Task: estimate the rev-vdW-DF2 result for the reaction Ni(iPr-dad)2(g) + 25/2 AlH(CH3)2(g) → NiAl(s) + 23/2 AlH2(CH3)(g) + 17/2 CH3CCH(g) + 4 HCN(g) + 12 H2(g) (iPr-dad: 1,4-diisopropyl-1,4-diazabutadiene) (remark: this method missed its lab check, putting depositions too far uphill).
Answer: electronic energy of reaction 32.70 eV, reaction free energy at 200 °C with each gas at 1 bar 13.80 eV, reaction free energy at 300 °C with each gas at 1 bar 10.69 eV and reaction free energy at 400 °C with each gas at 1 bar 7.60 eV

Q: What does scalar-relativistic CCSD(T) give for a single gas-phase pair of neutral V and Cs atoms (lowest electronic state found, head-on collision, by centre-of-mass energy) (remark: not checked against measurements)?
A: The minimum interatomic separation R$_{min}$ in a collision at 100 eV is 1.143 Å, the minimum interatomic separation R$_{min}$ in a collision at 300 eV is 0.876 Å, the minimum interatomic separation R$_{min}$ in a collision at 1000 eV is 0.618 Å and the minimum interatomic separation R$_{min}$ in a collision at 3000 eV is 0.4374 Å.

Task: estimate the r²SCAN + Kubo-Greenwood on PBEsol geometries result for LiAl (amorphous) (melt-quenched, atoms at rest) (remark: this method missed its lab check on glasses; a learned potential made the glass).
Answer: residual electrical resistivity ρ$_{res}$ 153 uOhm cm

Q: What does r²SCAN+rVV10 give for a coherently strained 2 ML Nb overlayer on Mo(110) (remark: the added element's arrangement is assumed)?
A: The ε$_d$ − E$_F$ of surface-layer Nb is 0.97 eV.